Calculated properties

thermal ALD of MoSi2 on Si-terminated hexagonal MoSi2(10-11) from MoH2Cp2, then SiH4, doses: 10 Pa for 2 s then 100 Pa for 10 s, with 5 s purges / a mean-field microkinetic model on optB88-vdW//rev-vdW-DF2 (worse than guessing on published processes) (remark: this model missed its lab check; growth from the precursor alone may be false; the model has no sink for the precursor's carbon, so any that stays limits growth; saturation is unsure, as dense layers rebuild the surface; no growth of MoSi2; that may be false, as this functional puts deposition too far uphill) / net growth per cycle of molybdenum at a deposition temperature of 100 °C: 0.00 atoms/nm² / net growth per cycle of silicon at a deposition temperature of 100 °C: 0.00 atoms/nm²
F⁻-induced Si–Ge bond scission in the SiGe model cluster Si(GeH3)(SiH3)(OH)-GeH3 in water, associative pathway, 3 additional explicit waters, etchant concentration 1 mol/L / r²SCAN-D4/SMD//B3LYP-D4 (remark: this method missed its lab check) / ΔG_RC relative to isolated reactants (T = 25 °C): 15.2 kJ mol⁻¹ / Gibbs free energy of the first intermediate (adduct) relative to the separated reactants at 25 °C: 28.5 kJ mol⁻¹ / ΔG(IM2) relative to isolated reactants (bond cleaved, new group on central atom, T = 25 °C): 34.8 kJ mol⁻¹ / relative Gibbs energy of the third transition state (hydrogen transfer, 25 °C, separated reactants = 0): 29.3 kJ mol⁻¹ / Gibbs free energy change from the separated reactants to the product complex at 25 °C: -39.5 kJ mol⁻¹
a-InGaZnO4 functionalized with OH at 6.9 groups/nm², N atom (in a molecule with no bond to the surface; bonded to 2 C and Si; accepting an H bond from O) of intact adsorbed SiH3(NiPr2), adsorbed at a surface density of 0.86 × 10¹⁴ per cm² / HSE06 ΔSCF on r²SCAN+rVV10 geometries (remark: its lab check passed, but had no case like this; one small patch, and a learned potential made the glass; the surface is metastable, as it has a lower form) / binding energy E_b of the nitrogen 1s level with respect to the vacuum level of the surface without adsorbates (calibrated to one measured line): 403.42 eV
indium zinc oxide (amorphous, 1 In per 5 Zn), O atom (bonded to 4 Zn; 2.93 Å from the defect) at an O vacancy (charge +2; the missing O was bonded to 4 Zn; nearest metals Zn at 1.9 Å, Zn at 1.9 Å, Zn at 2.1 Å, Zn at 2.3 Å and Zn at 3.4 Å) / r2SCAN (remark: not checked against measurements; a learned potential made the glass; includes a lasting rearrangement of the glass; without the cell's charged background, about 0.2 eV higher per unit of positive charge; with the core hole its sign may differ) / initial-state oxygen 1s core-electron binding energy minus its mean value in the film without defects: 0.48 eV / O 1s binding energy shift without final-state effects, relative to the same atom in the absence of the defect: 0.11 eV
hydrogen-passivated Si0.5Ge0.5(100)-2×1 surface with a single H bonded to every dimer atom, etch step (*Ge)(*Si)GeF2 + HF(g) → (*Si)GeF3 + *GeH (HF breaking the Ge-Ge back bond; once the site has reacted with 1 HF), at the Ge whose 2.43 Å bond ruptures, initially bound to F at 1.75 and 1.77 Å, Si at 2.39 Å and Ge at 2.43 Å, lateral cell area 1.22 nm² / r²SCAN+rVV10 (remark: this method missed its lab check on barriers; one random arrangement of the alloy) / E_act (adsorbed reactants → TS): 1.92 eV / transition-state energy relative to the separated reactants: 1.44 eV / energy barrier for the reverse reaction: 1.51 eV
amorphous In-Ga-Zn-O (In:Ga:Zn = 3:1:2), O atom (bonded to 1 In, 1 Ga and 2 Zn; 2.67 Å from the defect) at interstitial H (charge -1; as H on metal; nearest metals In at 1.8 Å, Zn at 2.0 Å, Ga at 2.7 Å, In at 2.8 Å and Zn at 2.9 Å) / r2SCAN (remark: not checked against measurements; a learned potential made the glass; usually not the lowest form at this charge; includes a lasting rearrangement of the glass; without the cell's charged background, about 0.2 eV higher per unit of positive charge; with the core hole its sign may differ) / initial-state oxygen 1s core-electron binding energy minus its mean value in the film without defects: 0.25 eV / O 1s binding energy shift without final-state effects, relative to the same atom in the absence of the defect: 0.03 eV
gallium zinc oxide (amorphous, 1 Ga per 1 Zn), H atom (neighbours Ga at 1.54 Å (which has 3 O); nearest O at 2.87 and 2.88 Å) at an O vacancy holding two H (charge 0; as two H on metals; the missing O was bonded to 2 Ga and 1 Zn; nearest metals Ga at 1.7 Å, Ga at 2.9 Å, Ga at 3.1 Å, Zn at 3.6 Å and Ga at 3.7 Å) / r2SCAN (remark: such values missed their lab check, which had only other elements; a learned potential made the glass; includes a lasting rearrangement of the glass) / ²H quadrupolar coupling constant (C_Q): 0.080 MHz / electric field gradient asymmetry parameter: 0.04
one additional He atom incorporated in an amorphous Ti37Al27C36 matrix, one cell, migration-limiting saddle on the easiest endless route, neighbours Ti 1.82 Å, Al 2.17 Å, Al 2.36 Å, zero-point energy not included / PBEsol on rescaled r²SCAN geometries (remark: not checked against measurements; for H in metallic glasses such barriers are mostly above the measured ones; a learned potential made the glass) / activation energy for permeation per atom, referenced to gaseous He: 2.68 eV / activation barrier for diffusion: 1.42 eV
rs-GaN with 12.5 cation% Li and 25 cation% Zr, σ = 0, single SQS configuration, Ga30Zr12Li6N48 / r²SCAN+rVV10 / volume per cation: 21.35 Å³
interstitial Ti near the interface of SiO2 on Si(001) (model 2), 1.0 Å into the Si from interface 1, bonded to 3 O + 1 Si at charge +2, bonded to 3 O + 1 Si at charge -1 / HISS (remark: one site in one model) / effective correlation energy U_eff at charge state 0: -0.97 eV
Al(CH3)2Cl* → Al(CH3)2* + Cl* on RuAl(100), Al-terminated, 2.5 acac nm⁻² precoverage, 1.61 nm² cell, acac: acetylacetonate / r²SCAN+rVV10//rev-vdW-DF2 (remark: the same calculation in rev-vdW-DF2 missed its lab check on clean surfaces' barriers; the saddle has no imaginary mode on a rigid slab; any barrier to entering the layer is left out) / saddle-point energy with respect to the gaseous reactant: -1.17 eV
4H-carborundum (P63mc), silicon–fluorine complex (Si_C–F_i), at a hexagonal (h) C lattice site, total spin moment 1 μB in the 0 charge state and 0 μB in the -1 charge state / HISS (remark: one charge is never the lowest (negative U)) / total mass-weighted distortion ΔQ (0/-1): 1.55 amu^½ Å / largest shift in atomic position between the relaxed 0 and -1 charge states: 0.22 Å